tetragonal Pb₃ZrNb₂O₉ (P4/mmm) by rSCAN => theoretical energy gap 0.00 eV
monoclinic HfZrCl₄F₄ (P2) by PBE+D3(BJ) => average distance from the F site to its first coordination shell 2.052 Å
orthorhombic PVO₄ (Cmmm), biaxial ε_∥ = +2.4%, (001) plane by PET-OMat-S (machine-learned potential) => E_strain 12.86 meV atom⁻¹, ⟨σ_∥⟩ (tension positive) 8.968 GPa
monoclinic Ba₂BiVO₆ (Pm) by HSE06 => maximum local spin moment 0.494 Bohr magnetons
tetragonal DyCeFe₂Si₂ (P4mm), biaxial ε_∥ = -0.5%, (001) plane by PBEsol => density of states within about 0.2 eV of the Fermi energy 1.761 states/eV per atom, spin polarisation of the electronic states near the Fermi level -58.78 %, maximum local spin moment 4.700 Bohr magnetons, E_strain 0.767 meV atom⁻¹, ⟨σ_∥⟩ (tension positive) -1.232 GPa
monoclinic FeZn₂As₂O₈ (P2₁/c) by PBE+U => theoretical gap between occupied and unoccupied bands at the sampled k-points (may overestimate the band gap, reported as 0 below 0.1 eV) 1.61 eV
rock-salt BaSe (Fm-3m), at 1.5 GPa by HSE06@PBE => theoretical direct gap E_g,dir 2.990 eV [experimental value: BaSe (NaCl type, Fm-3m) at ambient pressure: smallest direct gap 3.66 eV (single crystal, 2 K, direct gap at X point)]
hexagonal AlBNAs (P6̄m2), under 4.5 GPa by PBE+D3(BJ) => volume strain ε_V -9.716 %
hexagonal phosphorus tribromide (P6₃), biaxial ε_∥ = +1%, (0001) plane by r2SCAN+D3(BJ) => E_strain 0.117 meV atom⁻¹, ⟨σ_∥⟩ (tension positive) 0.085 GPa
Ba2ZrTiO6 (P4/mmm), -1.5% uniaxial strain along [110] by PBEsol => atomic volume 13.5 A^3/atom
InGaSbAs (P3m1) by PET-MAD-S 1.6 (machine-learned potential) => B_0 53 GPa
wurtzite aluminum antimonide, shear strain of +1.5% between the [112̄0] and [0001] directions by HSE06@PBE => theoretical direct gap E_g,dir 1.500 eV [experimental value: unstrained AlSb (F-43m): smallest direct gap 2.3 eV (300 K)]
Li3PS2Se2 (Fmm2) by HSE06@PBE (remark: doubtful: the step to a band edge, which was taken from another method's bands, may not hold here) => theoretical direct gap E_g,dir 2.814 eV
tetragonal Bi₂FeAlO₆ (P4/mmm) by PBE => ρ 8.893 g/cm3, average nearest-neighbor distance 2.059 Å, cell length a 3.803 Å, c lattice constant 7.703 Å, Bi-site bond length averaged over the 12 nearest neighbours 2.701 Å
rhombohedral CaSnF₆ (R3̄) by r²SCAN (remark: doubtful) => orientationally averaged effective hole mass (harmonic average) 6.519 m0
rhombohedral NaCrSe₂ (R3̄m) by LDA (remark: doubtful) => orientationally averaged effective hole mass (harmonic average) 2.992 m0
rutile tin dioxide, shear strain of +1.2% between the [100] and [001] directions by GLLB-SC => theoretical energy gap 3.02 eV [experimental value: unstrained SnO2 (tetragonal, P42/mnm): band gap 3.54 eV (300 K)]
CuAl2 (I4/mmm), on the lattice of RuAl2 by rVV10 => density of states within about 0.2 eV of the Fermi energy 0.394 states/eV per atom, average Fermi velocity 10.49 10⁵ m/s
Cu3Au-type PtCu₃ by PBE => density of states within about 0.2 eV of the Fermi energy 0.435 states/eV per atom
HfO2 (Pa-3) by PET-MAD-S 1.6+D3(BJ) (machine-learned potential) => B_0 256 GPa [experimental value: HfO2 (PbCl2 type, Pnma): bulk modulus 340 GPa]
Sc2Bi2As3I3 (C2/m) by LDA => density of states within about 0.2 eV of the Fermi energy 0.173 states/eV per atom
orthorhombic TeSiO₄ (Cmmm) by PBEsol => enthalpy of formation -1.64 eV atom⁻¹
orthorhombic GaB₃N₃P (Pmm2) by PET-OMat-S+D3(BJ) (machine-learned potential) (remark: without LO-TO splitting) => ω_max(Γ) 1306 cm-1
beta-Fe₂PO₅ (I4₁/amd), under 10 GPa by LDA => net spin moment 0.00 μ_B/atom